Q: What does LAK on r²SCAN geometries give for a Zn atom (bonded to 5 O at 1.96 to 2.10 Å) in amorphous In-Ga-Zn oxide (In:Ga:Zn = 4:2:3) (defect-free, quenched sample 4) (remark: such values missed their lab check; a learned potential made the glass)?
A: The ⁶⁷Zn quadrupolar coupling constant C_Q is 19.9 MHz.

Task: estimate the HSE06 on r²SCAN geometries result for a Zn atom (bonded to 6 O; 2.58 Å from the defect) at interstitial H (charge +1; as a hydroxyl; nearest metals Zn at 2.3 Å, Zn at 2.3 Å, Zn at 2.6 Å, Zn at 2.6 Å and In at 2.8 Å) in InGaZnO4 with an amorphous structure (remark: such values missed their lab check; a learned potential made the glass).
Answer: ⁶⁷Zn quadrupolar coupling constant C_Q -23.1 MHz

Task: estimate the LAK on r²SCAN geometries result for a Zn atom (bonded to 4 O; 2.55 Å from the defect) at interstitial H (charge +1; as a hydroxyl; nearest metals Zn at 2.4 Å, Zn at 2.6 Å, In at 2.7 Å, In at 2.9 Å and Zn at 3.0 Å) in amorphous indium gallium zinc oxide with an atomic ratio of In:Ga:Zn = 5:1:6 (remark: such values missed their lab check; a learned potential made the glass).
Answer: ⁶⁷Zn quadrupolar coupling constant C_Q -24.7 MHz

Task: estimate the LAK on r²SCAN geometries result for a Zn atom (bonded to 4 O at 1.90 to 2.05 Å) in amorphous In-Ga-Zn oxide (In:Ga:Zn = 1:1:2) (defect-free, quenched sample 3) (remark: such values missed their lab check; a learned potential made the glass).
Answer: ⁶⁷Zn quadrupolar coupling constant C_Q -18.8 MHz

Task: estimate the HSE06 on r²SCAN geometries result for a Zn atom (bonded to 4 O; 2.42 Å from the defect) at interstitial H (charge +1; as a hydroxyl; nearest metals Zn at 2.3 Å, Zn at 2.4 Å, Zn at 2.4 Å, In at 2.5 Å and Zn at 2.6 Å) in amorphous indium gallium zinc oxide with an atomic ratio of In:Ga:Zn = 1:1:4 (remark: such values missed their lab check; a learned potential made the glass; includes a lasting rearrangement of the glass).
Answer: ⁶⁷Zn quadrupolar coupling constant C_Q 11.5 MHz

Q: What does r²SCAN give for a Zn atom (with a share of the trapped electrons; neighbours O at 2.03, 2.10 and 2.18 Å; nearest metal Ga at 2.50 Å; 4.5 Å from the defect) at interstitial H (charge -1; as a hydroxyl; nearest metals Zn at 2.5 Å, In at 2.7 Å, In at 2.8 Å, Ga at 2.9 Å and Zn at 2.9 Å) in amorphous In-Ga-Zn oxide (In:Ga:Zn = 2:2:1) (remark: such values missed their lab check; a learned potential made the glass; it may ionize in a larger cell; metals trap two of the electrons, and in HSE06 such forms are almost never as stable as charge +1; includes a lasting rearrangement of the glass)?
A: The ⁶⁷Zn quadrupolar coupling constant C_Q is 16.3 MHz and the quadrupole asymmetry parameter η is 0.51.

Task: estimate the r²SCAN result for a Zn atom (bonded to 4 O at 1.87 to 2.26 Å) in amorphous In-Ga-Zn oxide (In:Ga:Zn = 1:2:1) (defect-free, quenched sample 4) (remark: such values missed their lab check; a learned potential made the glass).
Answer: ⁶⁷Zn quadrupolar coupling constant C_Q 39.6 MHz and quadrupole asymmetry parameter η 0.69

Task: estimate the r²SCAN result for a Zn atom (bonded to 4 O; 3.32 Å from the defect) at an O vacancy holding one H (charge -1; as H on metal; the missing O was bonded to 3 Ga; nearest metals Ga at 1.8 Å, Ga at 2.4 Å, Ga at 2.5 Å, Ga at 2.6 Å and Zn at 3.0 Å) in amorphous gallium-zinc oxide (2:1 Ga:Zn) (remark: such values missed their lab check; a learned potential made the glass; metals trap two of the electrons, and in HSE06 such forms are almost never as stable as charge +1).
Answer: ⁶⁷Zn quadrupolar coupling constant C_Q 26.9 MHz and quadrupole asymmetry parameter η 0.25

Task: estimate the LAK on r²SCAN geometries result for a Zn atom (neighbours O at 1.94, 1.95, 1.95 and 2.06 Å; nearest metal Ga at 3.10 Å; 2.58 Å from the defect) at interstitial H (charge +1; as a hydroxyl; nearest metals Zn at 2.5 Å, In at 2.5 Å, Ga at 2.5 Å, Zn at 2.6 Å and In at 2.7 Å) in amorphous indium gallium zinc oxide with an atomic ratio of In:Ga:Zn = 1:3:2 (remark: such values missed their lab check; a learned potential made the glass).
Answer: ⁶⁷Zn quadrupolar coupling constant C_Q 18.9 MHz and quadrupole asymmetry parameter η 0.35

Task: estimate the HSE06 on r²SCAN geometries result for a Zn atom (bonded to 4 O at 1.92 to 2.13 Å) (the higher in coupling of 2 such) in amorphous In-Ga-Zn oxide (In:Ga:Zn = 2:1:3) (defect-free, quenched sample 2) (remark: such values missed their lab check; a learned potential made the glass).
Answer: ⁶⁷Zn quadrupolar coupling constant C_Q 22.6 MHz

Task: estimate the LAK on r²SCAN geometries result for a Zn atom (bonded to 4 O; 3.55 Å from the defect) at interstitial H (charge +1; as a hydroxyl; nearest metals Zn at 2.4 Å, Zn at 2.4 Å, Zn at 2.4 Å, Zn at 2.5 Å and Zn at 2.5 Å) in amorphous indium-zinc oxide (1:5 In:Zn) (remark: such values missed their lab check; a learned potential made the glass; the sign means little, as η is near 1).
Answer: ⁶⁷Zn quadrupolar coupling constant C_Q -14.9 MHz

Task: estimate the HSE06 on r²SCAN geometries result for a Zn atom (bonded to 4 O; 3.18 Å from the defect) at interstitial H (charge -1; as H on metal; nearest metals Zn at 1.6 Å, Zn at 1.9 Å, In at 2.7 Å, Zn at 2.9 Å and Zn at 2.9 Å) in amorphous indium-zinc oxide (1:3 In:Zn) (remark: such values missed their lab check; a learned potential made the glass; usually not the lowest form at this charge; includes a lasting rearrangement of the glass).
Answer: ⁶⁷Zn quadrupolar coupling constant C_Q 20.3 MHz

Q: What does LAK on r²SCAN geometries give for a Zn atom (bonded to 4 O; 3.48 Å from the defect) at an O vacancy holding one H (charge +1; as H on metal; the missing O was bonded to 2 In and 2 Zn; nearest metals Zn at 1.9 Å, In at 2.1 Å, In at 2.3 Å, Zn at 2.9 Å and Zn at 3.5 Å) in amorphous In-Zn oxide (In:Zn = 1:2) (remark: such values missed their lab check; a learned potential made the glass)?
A: The ⁶⁷Zn quadrupolar coupling constant C_Q is -11.8 MHz.

Task: estimate the LAK on r²SCAN geometries result for a Zn atom (bonded to 4 O; 3.40 Å from the defect) at an O vacancy (charge +2; the missing O was bonded to 3 In and 2 Zn; nearest metals In at 2.0 Å, In at 2.4 Å, Zn at 2.5 Å, Zn at 2.7 Å and In at 2.7 Å) in amorphous indium-zinc oxide (1:1 In:Zn) (remark: such values missed their lab check; a learned potential made the glass).
Answer: ⁶⁷Zn quadrupolar coupling constant C_Q 25.9 MHz

Q: What does LAK on r²SCAN geometries give for a Zn atom (bonded to 4 O at 1.98 to 2.04 Å) in amorphous indium gallium zinc oxide with an atomic ratio of In:Ga:Zn = 5:1:3 (defect-free, quenched sample 3) (remark: such values missed their lab check; a learned potential made the glass)?
A: The ⁶⁷Zn quadrupolar coupling constant C_Q is 25.2 MHz.

Q: What does LAK on r²SCAN geometries give for a Zn atom (bonded to 4 O at 1.91 to 2.06 Å) (the lower in coupling of 2 such) in amorphous gallium-zinc oxide (1:5 Ga:Zn) (defect-free, quenched sample 2) (remark: such values missed their lab check; a learned potential made the glass)?
A: The ⁶⁷Zn quadrupolar coupling constant C_Q is -25.4 MHz.